Q: What does N12 give for the tetragonal Al$_5$CoRu$_4$ (1 0 1) surface in P4/mmm (film 11.6 angstroms in thickness)?
A: The γ$_{surf}$ is 2.92 J/m^2.

Q: What does WC give for the monoclinic RbBS$_3$ (0 0 1) surface in P2$_1$/c (film 5.6 angstroms in thickness) (remark: doubtful: it includes the strain energy of another functional's geometry)?
A: The γ$_{surf}$ is 0.33 J/m^2.

Q: What does r²SCAN+D3(BJ) give for the hexagonal WN$_2$ (11$\bar{2}$0) surface in P6$_4$22 (film 9.7 angstroms in thickness)?
A: The γ$_{surf}$ is 2.79 J/m^2.

Q: What does MEAM (force field) give for the tetragonal PdV (0 0 1) surface in P4/nmm (film 17.8 angstroms in thickness)?
A: The γ$_{surf}$ is 2.47 J/m^2.

Task: estimate the PET-MAD-S 1.6 (machine-learned potential) result for the monoclinic RhV$_4$ (0 0 1) surface in C2/m (film 15.7 angstroms in thickness).
Answer: γ$_{surf}$ 2.82 J/m^2

Q: What does DFT (r2SCAN) give for the (110) surface of RuIr4Co3 in P4/mmm (3.7 Å film)?
A: The γ$_{surf}$ is 2.75 J/m^2.

Task: estimate the DFT (r2SCAN) result for the tetragonal AgAuSc (1 1 0) surface in P4/mmm (film 9.9 angstroms in thickness).
Answer: γ$_{surf}$ 1.20 J/m^2

Task: estimate the HISS result for the (110) surface of FrTlCl3 in Fm-3m (11.7 Å film) (remark: doubtful: it includes the strain energy of another functional's geometry).
Answer: γ$_{surf}$ 0.13 J/m^2

Task: estimate the hybrid DFT (HSE06) result for the orthorhombic V$_5$Si (1 0 0) surface in Cmmm (film 6.1 angstroms in thickness) (remark: doubtful: it includes the strain energy of another functional's geometry).
Answer: γ$_{surf}$ 2.88 J/m^2

Q: What does PBEsol+D3(BJ) give for the hexagonal Al$_2$GaAs$_3$ (10$\bar{1}$0) surface in P6$_3$mc (film 6.9 angstroms in thickness) (remark: doubtful: it includes the strain energy of another functional's geometry)?
A: The γ$_{surf}$ is 0.95 J/m^2.

Task: estimate the DFT-PBEsol result for the hexagonal MnNbAs (10$\bar{1}$0) surface in P$\bar{6}$2m (film 5.6 angstroms in thickness) (remark: not the ground state).
Answer: γ$_{surf}$ 2.19 J/m^2

Task: estimate the DFT (r2SCAN) result for the (010) surface of CaLaAgTe3 in P21/m (6.5 Å film).
Answer: γ$_{surf}$ 0.71 J/m^2

Q: What does SOGGA give for the orthorhombic Ga$_6$Co$_5$ (0 0 1) surface in Immm (film 18.0 angstroms in thickness) (remark: doubtful: it includes the strain energy of another functional's geometry)?
A: The γ$_{surf}$ is 1.84 J/m^2.

Q: What does hybrid DFT (HSE06) give for the orthorhombic RhTaP (0 1 0) surface in Pnma (film 7.5 angstroms in thickness) (remark: doubtful: it includes the strain energy of another functional's geometry)?
A: The γ$_{surf}$ is 2.34 J/m^2.

Q: What does DFT (r2SCAN) give for the tetragonal Co$_5$Si (1 1 0) surface in P4/mmm (film 9.1 angstroms in thickness)?
A: The γ$_{surf}$ is 2.12 J/m^2.

Q: What does MS-B86bl give for the (110) surface of IrCo2Ni2Al5 in P4mm (8.2 Å film) (remark: doubtful: it includes the strain energy of another functional's geometry)?
A: The γ$_{surf}$ is 2.05 J/m^2.

Task: estimate the r²SCAN+rVV10 result for the tetragonal Cu$_7$Ag$_3$ (1 1 0) surface in P4/mmm (film 6.0 angstroms in thickness).
Answer: γ$_{surf}$ 1.67 J/m^2

Task: estimate the r²SCAN+D4 result for the (100) surface of Ba2Sr8Mg in C2/m (8.3 Å film) (remark: doubtful: it includes the strain energy of another functional's geometry).
Answer: γ$_{surf}$ 0.39 J/m^2

Task: estimate the hybrid DFT (HSE06) result for a (11-20)-oriented surface of Cu2UP2 in P-3m1, no. 164 (7.7-Å-thick slab) (remark: doubtful: it includes the strain energy of another functional's geometry).
Answer: γ$_{surf}$ 1.10 J/m^2

Q: What does DFT (r2SCAN) give for the trigonal Au$_2$Pt (11$\bar{2}$0) surface in P$\bar{3}$m1 (film 7.1 angstroms in thickness)?
A: The γ$_{surf}$ is 1.41 J/m^2.

Q: What does hybrid DFT (HSE06) give for the tetragonal CrMn$_2$GeN (1 0 0) surface in I4/mcm (film 10.3 angstroms in thickness) (remark: doubtful: it includes the strain energy of another functional's geometry)?
A: The γ$_{surf}$ is 0.64 J/m^2.

Q: What does DFT-PBEsol give for the trigonal Al$_2$MnMo$_3$C$_2$ (11$\bar{2}$0) surface in P3m1 (film 4.4 angstroms in thickness)?
A: The γ$_{surf}$ is 2.76 J/m^2.

Task: estimate the PET-OMAD-S (machine-learned potential) result for the (100) surface of Ga2Sn2Bi in P4/mbm (8.6 Å film).
Answer: γ$_{surf}$ 0.44 J/m^2

Q: What does rev-vdW-DF2 give for the hexagonal ScS (10$\bar{1}$0) surface in P6$_3$/mmc (film 12.3 angstroms in thickness) (remark: doubtful: it includes the strain energy of another functional's geometry)?
A: The γ$_{surf}$ is 1.16 J/m^2.